Task: estimate the DFT-LDA result for magnesium replacing aluminum (MgAl) (next to 4 N) in Al3N2As in P63mc, no. 186 (sublattice concentration 1/24).
Answer: density of states within about 0.4 eV of the Fermi level 0.092 states/eV per atom